[PET-MAD-S 1.6 (machine-learned potential)] SnGe3AsS2Cl (Pm) (remark: doubtful: it includes the strain energy of another functional's geometry): enthalpy of formation = -0.20 eV/atom
[SCAN] Si5Ge2Sn3 (R3m) (remark: doubtful: it includes the strain energy of another functional's geometry): enthalpy of formation = 0.16 eV/atom
[MACE-MPA-0 (machine-learned potential)] Sn3S2Se4 (Cm) (remark: doubtful: it includes the strain energy of another functional's geometry): enthalpy of formation = -0.34 eV/atom
[PBEsol] HfTa2C3 (Immm) (remark: doubtful: it includes the strain energy of another functional's geometry): enthalpy of formation = -0.80 eV/atom
[PBE] ScIn3O6 (R3) (remark: doubtful: it includes the strain energy of another functional's geometry): enthalpy of formation = -2.01 eV/atom
[PBE+D3(BJ)] Cd2Al4Se3S5 (Cm) (remark: doubtful: it includes the strain energy of another functional's geometry): enthalpy of formation = -0.97 eV/atom
[PBEsol] LaBi3Sc2Al2O12 (P-4): enthalpy of formation = -2.58 eV/atom
[PET-OMat-S+D3(BJ) (machine-learned potential)] In2Y3Al3N8 (Pm): enthalpy of formation = -1.12 eV/atom
[PBEsol] Cd6Hg2MgZnTe10 (Pm) (remark: doubtful: it includes the strain energy of another functional's geometry): enthalpy of formation = -0.36 eV/atom
[PET-OMat-S (machine-learned potential)] ZrTiSi4 (Amm2): enthalpy of formation = -0.59 eV/atom
[PET-MAD-S 1.6 (machine-learned potential)] Al3P2As (P3m1): enthalpy of formation = -0.69 eV/atom
[MACE-MPA-0 (machine-learned potential)] Y2ScAl5N8 (P1): enthalpy of formation = -1.27 eV/atom